Calculated properties

compound & symmetry & case & method & remark & result \\
\hline
Nb₄TiGe₃ & I4/mcm & (101) facet, 11.2 Å film & MS1 & - & E_vac − E_F 4.0 eV \\
BiRuPb₂O₆ & P2₁/c & (001) facet, 12.5 Å film & PBEsol & not the ground state & net magnetic moment μ 0.3 μB per atom \\
Ti₆N₂O & P3̄1m & (101̄0) facet, 13.4 Å film & HISS & - & E_vac − E_F 2.9 eV \\
β-GaS & P63/mmc & Zr substituting for Ga, 1 in 16 & mTASK & - & total spin magnetic moment of the cell 1 Bohr magnetons; highest spin moment of any atom 0.615 Bohr magnetons \\
CrThS₃ & Pnma & (001) facet, 5.8 Å film & PBEsol & not the ground state & average nearest-neighbour interatomic distance 2.439 Å; slab thickness d between the centres of the outermost atoms 4.998 Å; smallest interatomic separation 2.320 Å \\
In₄NP₂As & Cm & (010) facet, 8.0 Å film & PBEsol & - & E_surf 0.6 J m-2 \\
TiSi₄C₅ & Cm & - & SevenNet-l3i5+D3(BJ) (machine-learned potential) & - & bulk modulus 198 GPa \\
double perovskite Ca2FeOsO6 & P21/c & neutral Os-on-Fe antisite, 40-atom cell & r2SCAN & doubtful & mean outward displacement of first-shell atoms from the defect site -0.016 Å; largest displacement of a host atom 0.083 Å \\
AgGeSiP₃ & Cm & Fe_Ge defect, 25% Fe & AM05 & doubtful & total spin magnetic moment of the cell 0.429 Bohr magnetons; highest spin moment of any atom 0.322 Bohr magnetons \\
PdLa₄PSeS & P2/m & - & LAK & - & theoretical electronic band gap 0.0 eV \\
LiAgC2 & P-6m2 & (11-20) surface, 5.6 Å film & HSE06 & - & theoretical min. direct gap 3.297 eV \\
Ag₃CuP₄Se₄ & Pm & - & PET-OMat-S (machine-learned potential) & - & average volume per atom 22 Å³/atom \\